DFT results

HSE06 gives MgRh2Si (1 1 0) in Fm-3m (d_slab = 6.3 Å) a work function of 4.08 eV.
HSE06 predicts that gold-site zinc (ZnAu) (next to 6 Au and 6 Cu) in Au7Cu2 in P-31m (1-in-21 replacement) has a density of states within about 0.4 eV of the Fermi level of 0.252 states/eV per atom.
r2SCAN predicts that ordered InP0.5Sb0.5 in P3m1 has a lattice constant a of 4.391 Å and a lattice constant c of 7.259 Å.
HSE06 predicts that Hf2CrN3 in Immm has a net moment of 0.48 μB per atom.
PBEsol predicts that a neutral Zr vacancy in Zr4CoNi in I422 (24-atom cell, from the pure elements) has a defect formation energy of 2.67 eV.
PBEsol predicts that Sn substituting for Sc (site 2 of 4) in Sr3Sc4O9 in R3 (1 in 8) has a calculated widest gap near the Fermi level of 2.181 eV and a calculated gap between filled and empty levels of 0.000 eV.
PBEsol gives Sc2MnGe2 in P4/mbm (remark: not the ground state) a lowest optical phonon at the zone centre (negative if imaginary) of 101.4 cm⁻¹.
HSE06+D3(BJ) gives sulfur-site phosphorus (PS) (site 3 of 5) in Hf4NbS10 in C2/m (1-in-30 replacement) (remark: doubtful: the cells may differ in a second way, such as a distortion that only some of them made, so their differences needn't come from the stated change) a substitution energy of 1.51 eV.
r2SCAN gives HfTaC2 (1 1 0) in P4/nmm (d_slab = 9.0 Å) a mean distance to the nearest neighbour of 2.177 Å, a distance between the film's outermost nuclei of 6.978 Å and a shortest distance between two atoms of 2.046 Å.
r2SCAN+D3(BJ)-ATM gives aluminum-site iridium (IrAl) in AlN (1-in-24 replacement) (remark: doubtful: the cell isn't fully relaxed) a calculated widest gap near the Fermi level of 1.250 eV and a calculated gap between filled and empty levels of 1.250 eV. In the lab, undoped AlN (2H, P63mc) shows a band gap of 6.2 eV (300 K).
r2SCAN0 gives a neutral indium vacancy (VIn) (next to 2 N and 2 P) in In2Al2N3P in Pm (-2.4% biaxial strain in the (001) plane of the ordered structure, 32-atom supercell) (remark: doubtful) a calculated widest gap near the Fermi level of 2.121 eV.
PBEsol gives Cr substituting for Ge in MnCo2Ge in Fm-3m (1 in 8) a density of states within about 0.4 eV of the Fermi level of 0.477 states/eV per atom, a spin polarisation near the Fermi level of 67.92 %, a net spin moment of the cell of 42 μB and a largest spin moment on one atom of 3.060 μB.
r2SCAN predicts that Mo8Cr in I4/mmm has a density of states within about 0.2 eV of the Fermi level of 0.570 states/eV per atom.
r2SCAN gives AgIn3 (11-20) in P-6m2 (d_slab = 9.7 Å) a mean distance to the nearest neighbour of 2.956 Å, a distance between the film's outermost nuclei of 8.153 Å and a shortest distance between two atoms of 2.810 Å.
r2SCAN+SOC gives tin-site indium (InSn) (6-fold site) in Pt2AuSn4 in R-3m (1-in-16 replacement) a density of states within about 0.4 eV of the Fermi level of 0.323 states/eV per atom.
HSE06 predicts that ordered Cd0.5Zn0.5S0.875Te0.125 in Pm has a calculated widest gap near the Fermi level of 1.345 eV and a calculated gap between filled and empty levels of 1.345 eV.
HSEsol gives Y5Sc3 in P4mm a density of states within about 0.4 eV of the Fermi level of 1.460 states/eV per atom.
BEEF-vdW gives Ti3MoC3 (0 0 1) in Cmcm (d_slab = 6.4 Å) a density of states within about 0.2 eV of the Fermi level of 0.402 states/eV per atom.
PBEsol+SOC predicts that a (0001) film of Ca3Mg4Y2 (about 10 Å thick (on the ordered crystal's own axes), with Sr for the outermost Ca) has a density of states within about 0.2 eV of the Fermi level of 1.041 states/eV per atom.
r2SCAN gives Ag2ZnF5 (1 1 0) in Cmcm (d_slab = 8.0 Å) a surface energy of 0.27 J/m².
MACE-MPA-0 (machine-learned potential) predicts that a neutral magnesium vacancy (VMg) (next to 2 La, 10 Mg and 2 Sc) in Mg6LaSc in P4/mmm (pure-element reservoirs, 32-atom supercell) has a defect formation energy of 0.87 eV.
PBEsol predicts that Pt2PdCu3 (1 1 0) in P4/mmm (d_slab = 3.9 Å) has a surface energy of 2.09 J/m².
r2SCAN gives titanium-site indium (InTi) in Ti4O5 in I4/m (1-in-16 replacement) a density of states within about 0.4 eV of the Fermi level of 0.406 states/eV per atom.
PBEsol predicts that a neutral mercury vacancy (VHg) (next to 4 Se) in ordered Cd0.25Hg0.75Se0.5Te0.5 in R3m (pure-element reservoirs, 32-atom supercell) has a defect formation energy of 1.64 eV.